Computed values

Cu native-oxide surrogate, Cu$_{2}$O(100) with 5.6 bridging OH per square nanometer, reaction O-H* + MoCl5 → O-MoCl4* + HCl at a full inhibitor layer of (dimethylamino)trimethylsilane (bound by SiMe3(NMe2) + H* → SiC3H9* + C2H7N; 2.8 per nm²), 1.43 nm² supercell by r²SCAN+rVV10 (remark: not checked against measurements) => energy of the separated products relative to the separated reactants 0.37 eV
pristine monoclinic HfO$_{2}$(001), O atom (in C2H3O; bonded to C, and to Hf of the surface) of reacted acetic acid (split into C2H3O (on Hf and O) and OH (on Hf)), at a coverage of 0.95/nm² by r²SCAN on r²SCAN+rVV10 geometries (remark: the surface is metastable, as it has a lower form; other products may be lower) => ground-state Bader charge of O -1.27 e, Bader atomic charge q(O) in the core-hole final state, hole charge counted -0.74 e, number of electrons gained by the adsorbate on core-hole formation from Bader analysis, which overestimates the charge transfer 0.32
gas-phase ion-pair formation e⁻ + MoCp(allyl)(CO)2 → Mo(allyl)(CO)2⁺ + Cp⁻ + e⁻ by ωB97M-V//ωB97X-D3(BJ) (remark: not checked against measurements) => thermochemical threshold at 0 K 9.68 eV
subsurface interstitial O under the Si-terminated MnP-type RhSi(011) surface, axes b < a < c, 1.3 O atoms/nm², most stable site up to 2.15 Å deep by r²SCAN+rVV10 on rescaled rev-vdW-DF2 geometries (remark: the same calculation in rev-vdW-DF2 missed its lab check on pure metals) => energy of absorption of oxygen with respect to gaseous H$_{2}$O minus H$_{2}$ (negative when exothermic) 2.02 eV, E − E(O on surface) 1.89 eV
reaction TiF4(g) + 3/2 Si2Cl6(g) + 9/2 H2(g) → TiSi2(s) + SiF4(g) + 9 HCl(g) by r²SCAN+rVV10//rev-vdW-DF2 (remark: this method missed its lab check, putting depositions too far uphill) => reaction energy (electronic) 5.75 eV, Δ$_{r}$G at 200 °C, p$_{i}$ = 1 bar for every gas 3.72 eV, Δ$_{r}$G at 300 °C, p$_{i}$ = 1 bar for every gas 3.31 eV, Δ$_{r}$G at 400 °C, p$_{i}$ = 1 bar for every gas 2.89 eV
the gas-phase ion-pair formation e⁻ + TiClBr3 → TiClBr2⁺ + Br⁻ + e⁻ by r²SCAN-D4//ωB97X-D3(BJ) (remark: not checked against measurements) => thermochemical threshold at 0 K 8.66 eV
neutral S atom interacting with a neutral Cd atom in vacuum, zero of energy at infinitely separated atoms, lowest electronic state obtained by scalar-relativistic CCSD(T) (remark: not checked against measurements) => energy relative to the separated atoms at R = 0.6 Å 820.7 eV, energy relative to the separated atoms at R = 0.7 Å 499.6 eV, energy relative to the separated atoms at R = 0.8 Å 297.6 eV, energy relative to the separated atoms at R = 0.9 Å 179.6 eV, energy relative to the separated atoms at R = 1 Å 111.5 eV, energy relative to the separated atoms at R = 1.1 Å 71.18 eV
gas-phase dissociative electron attachment e⁻ + AlH2Et → AlH2 + C2H5⁻ by PBE0-D3(BJ)//ωB97X-D3(BJ) (remark: not checked against measurements) => thermochemical threshold at 0 K 3.46 eV
orthorhombic Sr$_{2}$LiGe$_{3}$ (#69), crystal structure from r²SCAN, cell edges a, b, c in order of increasing length by HSE06 + Boltzmann transport with a constant mean free path (remark: not checked against measurements) => relative resistivity change in a transverse magnetic field (orbital effect, averaged over three axes, B times mean free path of 100 T nm) 0.93 %, relative resistivity change in a transverse magnetic field (orbital effect, averaged over three axes, B times mean free path of 1000 T nm) 43 %, orbital contribution to the longitudinal magnetoresistance at Bλ = 100 T nm, averaged over x, y and z 0.24 %, orbital contribution to the longitudinal magnetoresistance at Bλ = 1000 T nm, averaged over x, y and z 3.5 %
transition state for formation of SiH$_{3}$SiHI$_{2}$ and H$_{2}$ from SiH$_{2}$I$_{2}$ and SiH$_{4}$ by homogeneous vapor-phase silylation, singlet pathway by ωB97X-D3(BJ) => Si-H distance (shorter breaking bond) 1.63 Å, Si-H Mayer bond order (shorter breaking bond) 0.57, Si-H distance (longer breaking bond) 1.79 Å, Si-H Mayer bond order (longer breaking bond) 0.31, Si···Si distance (forming bond) 2.57 Å, Mayer bond order of the nascent Si–Si bond 0.53
gaseous Ta(OEt)5, name: pentaethoxotantalum by PBE0-D3(BJ)//ωB97X-D3(BJ) (remark: not checked against measurements; the ion is at best metastable) => adiabatic EA -0.24 eV, vertical detachment energy (VDE) of the anion 0.61 eV
abstraction reaction GeH$_{4}$ + Cl → GeH$_{3}$ + HCl in the gas phase by ωB97M-V//ωB97X-D3(BJ) => ΔH of reaction at 298 K -76.5 kJ/mol, Gibbs free energy change for the reaction at 100 °C and 1 bar -89.3 kJ/mol, Gibbs free energy change for the reaction at 200 °C and 1 bar -92.8 kJ/mol, Gibbs free energy change for the reaction at 300 °C and 1 bar -96.2 kJ/mol, Gibbs free energy change for the reaction at 400 °C and 1 bar -99.6 kJ/mol
a-In-Zn-O (cation ratio In:Zn = 5:1), O atom (bonded to 3 In; 3.32 Å from the defect) at interstitial H (charge -1; as a hydroxyl; nearest metals In at 2.7 Å, In at 2.8 Å, In at 2.8 Å, In at 2.8 Å and In at 2.9 Å) by HSE06 on r²SCAN geometries (remark: such values missed their lab check; a learned potential made the glass; metals trap two of the electrons, and in HSE06 such forms are almost never as stable as charge +1; includes a lasting rearrangement of the glass) => ¹⁷O quadrupolar coupling constant C_Q 5.26 MHz
tetragonal (P42/nmc) Hf0.5Zr0.5O2 with Lu on 18.8% of the cation sites and compensating vacancies on 4.69% of the O sites, stress-free, one quasi-random Hf13Zr13Lu6O61 cell by DFT (PBEsol) (remark: the same calculation in r2SCAN+rVV10 missed its lab check; the polar phase is strongly distorted; nearer to cubic than to tetragonal) => total energy relative to the ferroelectric orthorhombic phase (Pca21) -44.1 meV per formula unit
polar o-ZrO$_{2}$ with 6.25% of the cations replaced by Ge, (001) thin film, in-plane biaxial strain 0%, one Zr$_{30}$Ge$_{2}$O$_{64}$ quasirandom supercell, homogeneous ferroelectric switching along the Pbcm path in which O²⁻ penetrates the cation planes by DFT (r2SCAN) (remark: not checked against measurements) => polarization switching barrier 171.5 meV per formula unit, reaction energy of polarization switching, E$_{final}$ − E$_{initial}$, without dopant rearrangement 0.3 meV per formula unit, switched charge density along c divided by two (P$_{s}$) 79.3 μC/cm2
3C-SiC (F-43m), Al on C's site, charge +1, 2 unpaired electrons, no free-carrier scattering, 1e20 defects/cm³ by HSE06 (partly with r²SCAN force constants) + T-matrix and Boltzmann transport (remark: the same calculation in r2SCAN missed its lab check on dopants that give free carriers; the defect's scattering is probably a little low; leaves out scattering by the defect's spin or reorientation; may not be converged in the phonon mesh; rough, as its electronic state depends on the k-points) => lattice thermal conductivity κ$_{L}$ at 300 K including only the force-constant perturbation of the defect 201 W/(m K)
anatase cell of 12 TiO$_{2}$ units in which indium replaces 2 of the titanium atoms and 1 oxygen atom is missing, lowest-energy configuration found, zero stress by HSE06 on r²SCAN+rVV10 geometries (remark: the same calculation in r2SCAN+rVV10 missed its lab check; the rutile cell can't hold a distortion that may lower it; these methods wrongly put other TiO2 phases below rutile) => total-energy difference (this phase minus rutile) -69.4 meV per formula unit
free-standing GeO$_{2}$ in the rutile structure (P42/mnm, (101) slab, thickness = 4 cation layers), before adsorption by r²SCAN+rVV10 (remark: not checked against measurements) => separation of cation layers 1 and 2 (layer 1 outermost, mean of the two faces) 2.399 Å, separation of cation layers 2 and 3 (layer 1 outermost, mean of the two faces) 2.427 Å
polar orthorhombic (Pca21) Hf$_{0.5}$Zr$_{0.5}$O$_{2}$ with Ga on 6.25% of the cation sites and compensating vacancies on 1.56% of the O sites, ε = -1% (biaxial), (111) film, Hf$_{15}$Zr$_{15}$Ga$_{2}$O$_{63}$ SQS supercell, uniform P reversal along the tetragonal-mediated path by HSE06 on r²SCAN+rVV10 geometries (remark: the tetragonal structure is distorted) => computed bandgap (at the transition state) 5.2 eV
a free-standing (001) film of 6 cation layers cut from antipolar orthorhombic (Pbca) Hf0.5Zr0.5O2, indexed on a 10.0 × 5.2 × 5.1 Å cell, Hf and Zr in alternate planes, with 2 H2O taken up on each face per 53 Å² cell by r²SCAN+rVV10 (remark: not checked against measurements) => mean cation–O bond length for 2-coordinate O at the surface 1.98 Å, ⟨q$_{Bader}$⟩ of surface O_2c -1.28 e, mean cation–O bond length for 3-coordinate O at the surface 2.09 Å, ⟨q$_{Bader}$⟩ of surface O_3c -1.31 e, mean cation–O bond length for 4-coordinate O at the surface 2.20 Å, ⟨q$_{Bader}$⟩ of surface O_4c -1.35 e
Ir(111) (clean surface), ordered monolayer of the phosphonic acid C12H27O3P (R-PO(OH)2 → RPO3H* + ½ H2, R = dodecyl) by BEEF-vdW on rev-vdW-DF2 geometries (remark: this kind of calculation missed its lab check) => energetically most favorable coverage on a per-molecule basis (out of 3.93, 4.49 and 5.24) 3.93 molecules/nm²
wurtzite ZnO alloyed with Li and Sc at 8.33% and 8.33% of the cation sites, respectively, no applied stress, one SQS realization with cell contents Zn$_{40}$Li$_{4}$Sc$_{4}$O$_{48}$ by DFT (r2SCAN) (remark: not checked against measurements) => piezoelectrically stiffened longitudinal sound velocity along the c axis 5.75 km/s
bare (0001) face of ruthenium, RuO4 adsorbed on a full inhibitor layer of C6H6 (bound by C6H6 → C6H6*; 2.5 per nm²), 1.57 nm² slab cell, gas phase at 10 Pa by transition-state theory on r²SCAN+rVV10 (remark: not checked against measurements; with estimated vibrations) => base-10 logarithm of the equilibrium fractional coverage of the intact adsorbate at 250 °C, without reactions 0.0
bare α-quartz SiO2(0001), closed by siloxane bridges, recoil ejection of O from the surface, kick 50° from the outward normal at a random open azimuth to the O atom, which has 2 O-Si bonds to the surface and is outermost, 1.44 nm² cell at 0 K by DFT (r2SCAN) (remark: not checked against measurements) => energy cost of removing a neutral oxygen atom with all atomic positions fixed 9.03 eV
unsupported 8-cation-layer slab model of the brookite TiO$_{2}$ (010) surface, Miller indices referred to a 9.2 × 5.4 × 5.1 Å cell, clean surface by one-shot HSE06 on r²SCAN+rVV10 orbitals and geometries (remark: not checked against measurements; these methods wrongly put other TiO2 phases below rutile) => relative energy E$_{rel}$ (bulk P42/mnm rutile = 0) 123.5 meV per cation, E$_{bulk}$(parent crystal) − E$_{bulk}$(rutile, P42/mnm) -42.7 meV per cation
Y-substituted wurtzite GaN (16.7% cation-site substitution), (0001) epitaxial film, 0% biaxial strain, alloy modeled by one Ga$_{40}$Y$_{8}$N$_{48}$ SQS by DFT (PBEsol) (remark: the same calculation in r2SCAN+rVV10 missed its lab check) => in-plane optical dielectric constant (perpendicular to c) 6.27, electronic dielectric constant along [0001] 6.40
amorphous In-Ga oxide (In:Ga = 1:1), Ga atom (bonded to 4 O at 1.80 to 1.89 Å) (the lower in coupling of 2 such), defect-free, quenched sample 4 by LAK on r²SCAN geometries (remark: such values missed their lab check; a learned potential made the glass) => ⁷¹Ga C_Q -16.0 MHz
monoclinic P21/c HfO$_{2}$ doped with 3.12% Ti on the cation sites, no applied stress, one SQS realization with cell contents Hf$_{31}$TiO$_{64}$ by r²SCAN+rVV10 (remark: not checked against measurements) => computed bandgap (counting any defect levels) 3.4 eV
vacant O site in amorphous In–Ga–Zn oxide (In:Ga:Zn = 1:1:2), 162-atom cell, configuration 1, Fermi energy at the conduction band edge, ½O$_{2}$ reference by hybrid DFT (HSE06) (remark: a learned potential made the glass; not checked against measurements; corrected for the glass's own relaxation) => defect formation energy at the lowest-energy site, q = +2 2.39 eV
Ag adatom at a close-packed Cu(100) step by transition-state theory on r²SCAN+rVV10 (remark: this method missed its lab check on barriers) => hopping rate per path along the step edge, at its foot, at 25 °C 1.1e+08 s⁻¹, hopping rate per path along the step edge, at its foot, at 100 °C 8.1e+08 s⁻¹, hopping rate per path along the step edge, at its foot, at 250 °C 8e+09 s⁻¹, hopping rate per path along the step edge, at its foot, at 400 °C 2.8e+10 s⁻¹
polar orthorhombic (Pca21) HfO$_{2}$ with Co on 3.12% of the cation sites and compensating vacancies on 1.56% of the O sites, unstressed, one Hf$_{31}$CoO$_{63}$ SQS, uniform polarization inversion, SA-type oxygen displacement across the cation planes, Pbcm structure on the path by DFT-LDA (remark: the same calculation in r2SCAN+rVV10 missed its lab check; real films switch at far lower fields) => intrinsic coercive field for forward switching, from the steepest slope of the energy path 17.2 MV/cm, intrinsic E$_{c}$ from the steepest slope of the path (backward) 17.2 MV/cm
germanium (100) surface in the 2×1 reconstruction with one fluorine atom at each end of every dimer, etch step (*Ge)GeF3 + HF(g) → *GeH + GeF4(g) (HF breaking the last Ge-Ge back bond; once the site has reacted with 2 F2), 1.28 nm² surface cell by rev-vdW-DF2//r²SCAN+rVV10 (remark: not checked against measurements; may include the relief of strain in an etched pit; the by-product is still bonded) => reaction energy from separated reactants to adsorbed products 0.35 eV, desorption energy of the gas-phase product 0.07 eV